Within DFT-r2SCAN, ordered Mg2In2.5Ga0.5 (space group #2) is found to have a modulus of elasticity in shear of 15.8 GPa, a Young's modulus of 42.8 GPa, a Poisson ratio of 0.35, a crystal density of 5.46 g/cm^3, an inverse volume compressibility of 47.5 GPa and a universal elastic anisotropy index of 0.27.
PtPdRh2 (space group #99) was studied in DFT-r2SCAN, where its modulus of elasticity in shear equals 101 GPa, its Young's modulus equals 268 GPa, its Poisson ratio equals 0.32, its crystal density equals 14.6 g/cm^3, its inverse volume compressibility equals 250 GPa and its universal elastic anisotropy index equals 0.22.
Within r2SCAN+U, NiAgF3 (space group #63) is found to have a modulus of elasticity in shear of 24.4 GPa, a Young's modulus of 67.1 GPa, a Poisson ratio of 0.38, a crystal density of 6.15 g/cm^3, an inverse volume compressibility of 87.9 GPa and a universal elastic anisotropy index of 0.94.
Pt3RuLa2Si4 (space group #115) was studied in DFT-r2SCAN, where its modulus of elasticity in shear equals 81.7 GPa, its Young's modulus equals 209 GPa, its Poisson ratio equals 0.28, its crystal density equals 9.94 g/cm^3, its inverse volume compressibility equals 157 GPa and its universal elastic anisotropy index equals 0.08.
Mg2Y3Sb3O14 (space group #166) was studied in DFT-r2SCAN, where its modulus of elasticity in shear equals 104 GPa, its Young's modulus equals 260 GPa, its Poisson ratio equals 0.25, its crystal density equals 5.64 g/cm^3, its inverse volume compressibility equals 173 GPa and its universal elastic anisotropy index equals 0.03.
Within DFT-r2SCAN, Ga3ZnSr4 (space group #44) is found to have a modulus of elasticity in shear of 14.8 GPa, a Young's modulus of 37.9 GPa, a Poisson ratio of 0.29, a crystal density of 4.17 g/cm^3, an inverse volume compressibility of 28.6 GPa and a universal elastic anisotropy index of 1.2.
Within DFT-r2SCAN, SnIrRhZr (space group #119) is found to have a modulus of elasticity in shear of 77.4 GPa, a Young's modulus of 206 GPa, a Poisson ratio of 0.33, a crystal density of 12.3 g/cm^3, an inverse volume compressibility of 202 GPa and a universal elastic anisotropy index of 0.70.
Within DFT-r2SCAN, IrIn2Sn (space group Cmcm) is found to have a modulus of elasticity in shear of 35.4 GPa, a Young's modulus of 95.1 GPa, a Poisson ratio of 0.34, a crystal density of 10.6 g/cm^3, an inverse volume compressibility of 97.5 GPa and a universal elastic anisotropy index of 1.0.
Within DFT-r2SCAN, KBS2 (potassium metathioborate) (space group #167) is found to have a modulus of elasticity in shear of 6.3 GPa, a Young's modulus of 16.9 GPa, a Poisson ratio of 0.34, a crystal density of 1.90 g/cm^3, an inverse volume compressibility of 16.7 GPa and a universal elastic anisotropy index of 0.66.
Within DFT-r2SCAN, SnGa6Zn (space group #2) is found to have a modulus of elasticity in shear of 21.5 GPa, a Young's modulus of 57.5 GPa, a Poisson ratio of 0.34, a crystal density of 6.50 g/cm^3, an inverse volume compressibility of 58.0 GPa and a universal elastic anisotropy index of 1.9.
Within DFT-r2SCAN, IrSc3 (space group #62) is found to have a modulus of elasticity in shear of 32.4 GPa, a Young's modulus of 86.2 GPa, a Poisson ratio of 0.33, a crystal density of 6.35 g/cm^3, an inverse volume compressibility of 84.7 GPa and a universal elastic anisotropy index of 0.25.
Within DFT-r2SCAN, Pt4La2P3 (space group #119) is found to have a modulus of elasticity in shear of 52.8 GPa, a Young's modulus of 142 GPa, a Poisson ratio of 0.34, a crystal density of 11.2 g/cm^3, an inverse volume compressibility of 150 GPa and a universal elastic anisotropy index of 0.41.
Within DFT-r2SCAN, Ni12NbSb3 (space group #123) is found to have a modulus of elasticity in shear of 77.4 GPa, a Young's modulus of 205 GPa, a Poisson ratio of 0.32, a crystal density of 9.67 g/cm^3, an inverse volume compressibility of 191 GPa and a universal elastic anisotropy index of 0.18.
Ga6IrCo5 (space group #65) was studied in DFT-r2SCAN, where its modulus of elasticity in shear equals 81.8 GPa, its Young's modulus equals 215 GPa, its Poisson ratio equals 0.31, its crystal density equals 10.3 g/cm^3, its inverse volume compressibility equals 189 GPa and its universal elastic anisotropy index equals 0.87.
Ag2PSe4 (space group Cmcm) was studied in DFT-r2SCAN, where its modulus of elasticity in shear equals 9.7 GPa, its Young's modulus equals 26.7 GPa, its Poisson ratio equals 0.37, its crystal density equals 5.52 g/cm^3, its inverse volume compressibility equals 33.8 GPa and its universal elastic anisotropy index equals 0.41.
Within DFT-r2SCAN, Zn2Sn3O8 (space group C2/m) is found to have a modulus of elasticity in shear of 54.3 GPa, a Young's modulus of 144 GPa, a Poisson ratio of 0.33, a crystal density of 6.36 g/cm^3, an inverse volume compressibility of 127 GPa and a universal elastic anisotropy index of 1.9.